Compound  Case  Theory  Remark  Result  expt.
V₃Si(110)/NiAl(110) interface  -  r²SCAN+rVV10  -  work of separation 3.85 J/m²; shortest distance across 2.29 Å; contact potential -1.02 eV  -
NaTaO3/Ag0.5K0.5NbO3, strained to Ag0.5K0.5NbO3 (001)  -  a dielectric-dependent hybrid + spin-orbit coupling  -  hole barrier from the first layer into the second -0.481 eV; calculated first layer's gap 4.155 eV; calculated second layer's gap 2.731 eV  -
Nb₀.₇Al₀.₃O₂.₂/GaN gate stack  -  r²SCAN with hybrid band edges  a learned potential made the glass; this method failed a lab check: barrier for electrons  electron barrier 0.976 eV  -
NiSi₂(111)/Si(111) interface (type A) with interstitial H  areal density 0.49 × 10¹⁴ cm⁻²  r2SCAN  another sort of site lies lower; an idealized interface; this method failed its lab check  segregation energy (from the interior of Si) -1.34 eV; segregation energy (from the interior of NiSi2) -1.47 eV; shift of the electron barrier (doped less clean) -0.02 eV  -
BeO(101̄0)/rhombohedral InSe(0001) interface  -  r²SCAN+rVV10  -  work of separation 0.28 J/m²; shortest distance across 3.11 Å; interface dipole -0.02 eV  -
I4/mmm WSi2(001) on I4/mmm Cs2HgO2(001)  -  r²SCAN+rVV10  this method failed a lab check: work of separation  work of separation 0.30 J/m²  -
Ge(110)/TaNi₂ interface  -  r²SCAN with HSE06 band edges  this method failed its lab check  electron barrier 0.55 eV; hole barrier 0.11 eV  -
CdTe(110)/Al interface  -  r²SCAN with HSE06 band edges  this method failed a lab check: a barrier's change between two contacts on one III–V crystal; this method failed a lab check: a barrier's change between two nitrides or other such compounds on Si or Ge  electron barrier 0.20 eV; hole barrier 1.04 eV  Al on CdTe: Schottky barrier for electrons = 0.76 eV (300 K, vacuum cleaved, photoresponse), Schottky barrier for holes = 0.68 eV (interface Fermi level relative to valence band maximum)
TaRuSb(100)/SrTiO₃(100) interface  -  r²SCAN+rVV10  -  work of separation 1.68 J/m²; shortest distance across 1.91 Å; interface dipole 0.22 eV  -
Cu₂SnTe₃(010)/MnO₂(110) interface  -  r²SCAN+rVV10  -  shortest distance across 1.94 Å; interface dipole -2.66 eV  -
LaOCl(001)/MoN(101̄0) interface  -  r²SCAN+rVV10  an idealized interface; this method failed its lab check  inverse interface capacitance with relaxed ions -0.5 m²/F; added equivalent oxide thickness with relaxed ions -0.2 Å  -
Pb(111)/Al-ended Ti₂AlC(0001) interface  -  r²SCAN+rVV10  -  work of separation 1.19 J/m²; work of adhesion (at most twice the metal's surface energy) 0.93 J/m²; contact angle 0 degrees; spacing 2.67 Å  -
Zr₂Si(001)/NdPO₄(001) interface  -  r²SCAN+rVV10  -  shortest distance across 2.21 Å; interface dipole 0.74 eV  -
Sr₀.₇Si₀.₃O₀.₇₉N₀.₃₄/GaN gate stack  -  dielectric-dependent PBE0  a learned potential made the glass  calculated insulator gap 3.951 eV  -
InGaP₂(110)/NbCr₂ interface  -  r2SCAN  -  interface energy 0.42 J/m²  -
CrSi₃ in contact with Al₂O₃  -  r2SCAN  a learned potential made the glass  work function of the parted electrode 4.795 eV; unrelaxed work of separation 1.344 J/m²  -
In_Si substitutional impurity at the TiN(001)∥Si(001) interface  areal density 1.35 × 10¹⁴ cm⁻²  r2SCAN  an idealized interface; this method failed its lab check  electron barrier 0.64 eV; hole barrier 0.14 eV  -
P2/c GdTaO4(001) on F-43m AlAs(110)  -  r²SCAN+rVV10 with HSE06 band edges  4f levels left out  valence offset (film less substrate) -3.67 eV; conduction offset (film less substrate) -0.05 eV  -
ThN(100)/P₂O₅(100) interface  -  r²SCAN+rVV10  this method failed a lab check: work of separation  work of separation 1.59 J/m²  -
Cl as an interstitial at the interface of NiGe(212) on Ge(001)  1.55×10¹⁴ per cm²  r2SCAN  another sort of site lies lower; the Fermi level reaches a band edge; an idealized interface; this method failed its lab check  shift of the electron barrier (doped less clean) -0.11 eV  -
VFeSb(110) with a BiOBr(001) overlayer  -  r²SCAN+rVV10 with HSE06 band edges  -  valence offset (film less substrate) -2.66 eV  -
Pd₄S(100)/InGaP₂(112) [zincblende (110)] interface  -  r²SCAN+rVV10  -  shortest distance across 2.24 Å; interface dipole 0.47 eV  -
KSb₀.₂₅Ta₀.₇₅O₃/K₀.₅Ag₀.₅Ta₀.₇₅Sb₀.₂₅O₃, strained to PrScO₃ (001)  -  a dielectric-dependent hybrid + spin-orbit coupling  this method failed a lab check: barrier for electrons  electron barrier from the first layer into the second 0.011 eV  -
Al₀.₈Sc₀.₂O₁.₅/GaN gate stack  -  r²SCAN with hybrid band edges  a learned potential made the glass  hole barrier 1.115 eV  -